DFT results

Task: estimate the HSE06 on r²SCAN geometries result for an O atom (bonded to 3 Ga; 3.47 Å from the defect) at an O vacancy (charge 0; the missing O was bonded to 3 Ga; nearest metals Ga at 1.6 Å, Ga at 1.6 Å, Ga at 3.0 Å, Ga at 3.1 Å and Ga at 3.8 Å) in amorphous Ga2O3 (remark: such values missed their lab check; a learned potential made the glass; the sign means little, as η is near 1).
Answer: ¹⁷O NMR quadrupolar coupling parameter C_Q 5.54 MHz

Task: estimate the LAK on r²SCAN geometries result for an O atom (bonded to 2 In and 1 Ga; 1.93 Å from the defect) at interstitial H (charge -1; as a hydroxyl; nearest metals In at 2.6 Å, Zn at 2.6 Å, Ga at 2.7 Å, Ga at 2.8 Å and In at 3.0 Å) in amorphous InGaZnO4 (remark: such values missed their lab check; a learned potential made the glass; metals trap two of the electrons, and in HSE06 such forms are almost never as stable as charge +1; includes a lasting rearrangement of the glass; the sign means little, as η is near 1).
Answer: ¹⁷O NMR quadrupolar coupling parameter C_Q -3.67 MHz

Q: What does r²SCAN with semicore states give for an O atom (bonded to 4 In at 2.13 to 2.47 Å) in amorphous In-Ga-Zn oxide (In:Ga:Zn = 4:1:1) (defect-free, quenched sample 4) (remark: such values missed their lab check; a learned potential made the glass)?
A: The ¹⁷O NMR quadrupolar coupling parameter C_Q is 1.77 MHz.

Q: What does r²SCAN give for an O atom (bonded to 4 In; 3.94 Å from the defect) at interstitial H (charge +1; as a hydroxyl; nearest metals Zn at 2.4 Å, Zn at 2.5 Å, In at 2.6 Å, In at 2.7 Å and In at 2.9 Å) in amorphous In-Zn oxide (In:Zn = 2:1) (remark: such values missed their lab check; a learned potential made the glass)?
A: The ¹⁷O NMR quadrupolar coupling parameter C_Q is 1.54 MHz and the quadrupole asymmetry parameter η is 0.67.

Q: What does r²SCAN give for an O atom (neighbours Ga at 1.89 Å (which has 4 O), Ga at 1.90 Å (3 O), Zn at 2.05 Å (4 O), Zn at 2.37 Å (4 O); 2.36 Å from the defect) at an O vacancy (charge 0; the missing O was bonded to 1 In, 1 Ga and 2 Zn; nearest metals Ga at 1.7 Å, In at 1.9 Å, Zn at 2.4 Å, Zn at 2.9 Å and Zn at 2.9 Å) in a-InGaZnO (In:Ga:Zn = 3:1:2) (remark: such values missed their lab check; a learned potential made the glass; includes a lasting rearrangement of the glass)?
A: The ¹⁷O NMR quadrupolar coupling parameter C_Q is 3.69 MHz and the quadrupole asymmetry parameter η is 0.38.

Q: What does r²SCAN give for an O atom (bonded to 2 Ga and 2 Zn; 3.08 Å from the defect) at an O vacancy (charge 0; the missing O was bonded to 1 In, 1 Ga and 1 Zn; nearest metals Ga at 1.7 Å, In at 1.8 Å, Zn at 2.5 Å, Zn at 3.3 Å and Zn at 3.5 Å) in a-InGaZnO (In:Ga:Zn = 1:3:6) (remark: such values missed their lab check; a learned potential made the glass)?
A: The ¹⁷O NMR quadrupolar coupling parameter C_Q is -1.95 MHz and the quadrupole asymmetry parameter η is 0.40.

Q: What does r²SCAN give for an O atom (bonded to 1 In and 3 Zn at 1.95 to 2.16 Å) in amorphous In-Zn-O with In:Zn = 1:1 (defect-free, quenched sample 4) (remark: such values missed their lab check; a learned potential made the glass)?
A: The ¹⁷O NMR quadrupolar coupling parameter C_Q is 2.98 MHz and the quadrupole asymmetry parameter η is 0.53.

Q: What does LAK on r²SCAN geometries give for an O atom (bonded to 3 In and 1 Ga; 2.66 Å from the defect) at interstitial H (charge +1; as a hydroxyl; nearest metals Zn at 2.4 Å, Ga at 2.5 Å, In at 2.6 Å, In at 2.7 Å and In at 2.7 Å) in a-InGaZnO (In:Ga:Zn = 2:1:1) (remark: such values missed their lab check; a learned potential made the glass)?
A: The ¹⁷O NMR quadrupolar coupling parameter C_Q is 2.30 MHz.

Task: estimate the HSE06 on r²SCAN geometries result for an O atom (bonded to 2 Ga and 1 Zn; 3.31 Å from the defect) at an O vacancy holding two H (charge +2; as one H on metal and a hydroxyl; the missing O was bonded to 3 Ga; nearest metals Ga at 1.8 Å, Ga at 2.4 Å, Ga at 2.8 Å, Ga at 2.9 Å and Ga at 3.1 Å) in a-InGaZnO (In:Ga:Zn = 1:4:1) (remark: such values missed their lab check; a learned potential made the glass).
Answer: ¹⁷O NMR quadrupolar coupling parameter C_Q 4.78 MHz